First-principles data

| compound | symmetry | system | functional | result |
|---|---|---|---|---|
| tetragonal MnRhZr$_{4}$ | I422, No. 97 | - | PET-OMat-S (machine-learned potential) | polycrystalline shear modulus in the Voigt-Reuss-Hill approximation 11.55 GPa; polycrystalline Young's modulus (Hill) 33.52 GPa; elastic modulus C$_{11}$ 132.0 GPa; elastic modulus C$_{12}$ 111.9 GPa; elastic modulus C$_{13}$ 94.98 GPa; elastic modulus C$_{33}$ 153.8 GPa |
| rhombohedral GaAl$_{6}$P$_{4}$As$_{3}$ | R3m, No. 160 | - | PET-OMAD-S (machine-learned potential) | polycrystalline shear modulus in the Voigt-Reuss-Hill approximation 39.94 GPa; polycrystalline Young's modulus (Hill) 102.0 GPa; elastic modulus C$_{11}$ 138.1 GPa; elastic modulus C$_{12}$ 50.16 GPa; elastic modulus C$_{13}$ 40.41 GPa; elastic modulus C$_{33}$ 145.3 GPa |
| trigonal Si$_{3}$GeSn$_{2}$ | P3m1, No. 156 | - | MACE-MPA-0 (machine-learned potential) | polycrystalline shear modulus in the Voigt-Reuss-Hill approximation 25.89 GPa; polycrystalline Young's modulus (Hill) 68.20 GPa; elastic modulus C$_{11}$ 87.68 GPa; elastic modulus C$_{12}$ 42.05 GPa; elastic modulus C$_{13}$ 44.31 GPa; elastic modulus C$_{33}$ 132.6 GPa |
| tetragonal ScK$_{2}$H$_{5}$ | P4/mmm, No. 123 | lattice parameters set to K$_{2}$AlH$_{5}$ values | DFT-r2SCAN | polycrystalline shear modulus in the Voigt-Reuss-Hill approximation 15.64 GPa; polycrystalline Young's modulus (Hill) 40.84 GPa; elastic modulus C$_{11}$ 55.39 GPa; elastic modulus C$_{12}$ 10.89 GPa; elastic modulus C$_{13}$ 22.26 GPa |
| orthorhombic NbB$_{4}$ | Immm, No. 71 | - | PET-OMat-S (machine-learned potential) | polycrystalline shear modulus in the Voigt-Reuss-Hill approximation 174.8 GPa; polycrystalline Young's modulus (Hill) 418.1 GPa; Voigt-Reuss-Hill Poisson ratio ν$_{VRH}$ 0.196; v$_{L}$ (polycrystal) 9.709 km/s; transverse elastic wave velocity in the polycrystal 5.970 km/s; elastic-constant Debye temperature T$_{D}$ 935.3 K |
| Co5PtAl6 | Cmmm | - | PET-OMat-S (machine-learned potential) | polycrystalline shear modulus in the Voigt-Reuss-Hill approximation 63.62 GPa; polycrystalline Young's modulus (Hill) 169.7 GPa; Voigt-Reuss-Hill Poisson ratio ν$_{VRH}$ 0.334; v$_{L}$ (polycrystal) 5.865 km/s; transverse elastic wave velocity in the polycrystal 2.930 km/s; elastic-constant Debye temperature T$_{D}$ 425.5 K |
| tetragonal NiSrO$_{2}$ | P4/mmm, No. 123 | - | PET-OMat-S (machine-learned potential) | polycrystalline shear modulus in the Voigt-Reuss-Hill approximation 60.15 GPa; polycrystalline Young's modulus (Hill) 149.2 GPa; elastic modulus C$_{11}$ 188.2 GPa; elastic modulus C$_{12}$ 94.32 GPa; elastic modulus C$_{13}$ 32.53 GPa; elastic modulus C$_{33}$ 176.2 GPa |
| Ru5Pd2Si2Ge2 | P3m1 | - | PET-OMat-S (machine-learned potential) | polycrystalline shear modulus in the Voigt-Reuss-Hill approximation 32.75 GPa; polycrystalline Young's modulus (Hill) 92.58 GPa; elastic modulus C$_{11}$ 283.6 GPa; elastic modulus C$_{12}$ 197.5 GPa; elastic modulus C$_{13}$ 132.3 GPa; elastic modulus C$_{33}$ 190.8 GPa |
| Cd2Zn3S2Se3 | Imm2 | - | DFT-PBEsol | polycrystalline shear modulus in the Voigt-Reuss-Hill approximation 22.98 GPa; polycrystalline Young's modulus (Hill) 61.55 GPa; Voigt-Reuss-Hill Poisson ratio ν$_{VRH}$ 0.339; v$_{L}$ (polycrystal) 4.272 km/s; transverse elastic wave velocity in the polycrystal 2.107 km/s |
| LiZrRhPb | F-43m | - | DFT-r2SCAN | polycrystalline shear modulus in the Voigt-Reuss-Hill approximation 57.11 GPa; polycrystalline Young's modulus (Hill) 148.6 GPa; elastic modulus C$_{11}$ 175.4 GPa; elastic modulus C$_{12}$ 98.76 GPa; elastic modulus C$_{44}$ 74.60 GPa |
| tetragonal Ga$_{3}$AgAs$_{2}$Te$_{2}$ | P$\bar{4}$m2, No. 115 | - | PET-MAD-S 1.6 (machine-learned potential) | polycrystalline shear modulus in the Voigt-Reuss-Hill approximation 24.68 GPa; polycrystalline Young's modulus (Hill) 64.07 GPa; elastic modulus C$_{11}$ 93.72 GPa; elastic modulus C$_{12}$ 21.81 GPa; elastic modulus C$_{13}$ 40.45 GPa; elastic modulus C$_{33}$ 83.40 GPa |
| monoclinic ZrHf$_{3}$C$_{2}$ | Pm, No. 6 | - | SevenNet-l3i5 (machine-learned potential) | polycrystalline shear modulus in the Voigt-Reuss-Hill approximation 46.62 GPa; polycrystalline Young's modulus (Hill) 124.1 GPa; Voigt-Reuss-Hill Poisson ratio ν$_{VRH}$ 0.331; v$_{L}$ (polycrystal) 4.195 km/s; transverse elastic wave velocity in the polycrystal 2.106 km/s; elastic-constant Debye temperature T$_{D}$ 272.8 K |
| triclinic C$_{6}$H$_{8}$Br$_{4}$Hg$_{2}$N$_{2}$ | P$\bar{1}$, No. 2 | - | rVV10 | polycrystalline shear modulus in the Voigt-Reuss-Hill approximation 4.87 GPa; polycrystalline Young's modulus (Hill) 13.05 GPa; Voigt-Reuss-Hill Poisson ratio ν$_{VRH}$ 0.341 |
| monoclinic Ga$_{3}$Al$_{3}$Pd$_{4}$ | Pm, No. 6 | Pm ordered phase, 61% dissimilar pairs | PET-OMAD-S (machine-learned potential) | polycrystalline shear modulus in the Voigt-Reuss-Hill approximation 52.73 GPa; polycrystalline Young's modulus (Hill) 138.7 GPa; total-energy difference E − E(ordered P2/c) 4.435 meV/atom; Voigt-Reuss-Hill Poisson ratio ν$_{VRH}$ 0.315; v$_{L}$ (polycrystal) 5.108 km/s; transverse elastic wave velocity in the polycrystal 2.653 km/s |
| Rb2CaSnTe4 | I-42m | - | DFT-r2SCAN | polycrystalline shear modulus in the Voigt-Reuss-Hill approximation 7.68 GPa; polycrystalline Young's modulus (Hill) 19.89 GPa; elastic modulus C$_{11}$ 28.43 GPa; elastic modulus C$_{12}$ 6.45 GPa; elastic modulus C$_{13}$ 8.72 GPa |
| tetragonal Mn$_{3}$W$_{5}$ | I4/mmm, No. 139 | - | MACE-MPA-0 (machine-learned potential) | polycrystalline shear modulus in the Voigt-Reuss-Hill approximation 88.53 GPa; polycrystalline Young's modulus (Hill) 235.9 GPa; elastic modulus C$_{11}$ 363.7 GPa; elastic modulus C$_{12}$ 145.0 GPa; elastic modulus C$_{13}$ 190.5 GPa; elastic modulus C$_{33}$ 329.9 GPa |